Computed values

two-dimensional WS2 monolayer, one impact of a neutral 15 eV Ar atom, normal incidence (polar angle 0°), impact parameter 0.1 Å to the highest atom (S), 0.10 Å to top S and 1.73 Å to W 1.6 Å below the top, slab temperature 0 K by r²SCAN molecular dynamics (remark: not checked against measurements; one trajectory, not a mean) => kinetic energy of the reflected Ar 4.63 eV, share of its energy that the reflected Ar keeps 30.9 %, exit angle of the reflected Ar (from the normal) 10 degrees, scattering angle of the reflected Ar (from its incident direction) 170 degrees
fluorinated monoclinic HfO2(-111) surface with 18.3 F atoms per nm², one impact of a neutral 75 eV Ar atom, perpendicular incidence, target point 0.1 Å from the highest Hf, line 0.54 Å from F lying 1.8 Å above the top and 0.10 Å from Hf lying at the top, substrate at 0 K by r²SCAN molecular dynamics (remark: not checked against measurements; one trajectory, not a mean) => kinetic energy of the reflected Ar 17.08 eV, share of its energy that the reflected Ar keeps 22.8 %, kinetic energy of the F ejected from the front 12.35 eV, exit angle of the F ejected from the front (from the normal) 51 degrees, exit angle of the reflected Ar (from the normal) 58 degrees, scattering angle of the reflected Ar (from its incident direction) 122 degrees
AlN(0001) with NH2 on three in four of the top Al atoms and NH3 on the rest, one impact of a neutral 25 eV Ar atom, 0° incidence (along the normal), aimed 0.1 Å from the top Al atom, passing an H 0.6 Å above the top at 0.75 Å and another H 0.5 Å above the top at 0.90 Å, slab temperature 0 K by r²SCAN molecular dynamics (remark: not checked against measurements; the total energy wasn't well conserved; one trajectory, not a mean) => kinetic energy of the reflected Ar 3.02 eV, share of its energy that the reflected Ar keeps 12.1 %
Si(111), with one CH3 on each top Si atom, one impact of a neutral 25 eV Ar atom, incident along the normal, aimed at a point 0.1 Å from the highest Si atom, on a line that passes 0.96 Å from H 2.3 Å above the top and 0.99 Å from H 2.3 Å above the top, slab at 0 K by r²SCAN molecular dynamics (remark: not checked against measurements; one trajectory, not a mean) => kinetic energy of the reflected Ar 0.30 eV, share of its energy that the reflected Ar keeps 1.2 %, exit angle of the reflected Ar (from the normal) 20 degrees, scattering angle of the reflected Ar (from its incident direction) 160 degrees